cubic AuGa₂ (#225), -2.4% uniaxial strain along [001]
functional: DFT-PBEsol
basal-plane ρλ: 10.00 10⁻¹⁶ Ω m²
c-axis resistivity–mean free path product: 11.11 10⁻¹⁶ Ω m²
energy difference ΔE with respect to the unstrained lattice: 0.720 meV atom⁻¹
σ (uniaxial, tension positive): -0.816 GPa

ZnO, +1.2% biaxial strain in the (0001) plane
functional: HSE06+D3(BJ)
calculated band gap: 2.51 eV
experiment: unstrained ZnO (hexagonal, P63mc): band gap = 3.3 eV

cubic RbNa₃Br₄ (#221)
functional: WC
remark: doubtful: it includes the strain energy of another functional's geometry
alloy formation enthalpy from the Fm3̄m parent compounds NaBr and RbBr: 66.30 meV atom⁻¹

NiAs-type PtSb (P63/mmc)
functional: DFT-PBE
density of electronic states g(E) within roughly 0.2 eV on either side of the Fermi level: 0.483 states/eV per atom
mean Fermi speed: 7.363 10⁵ m/s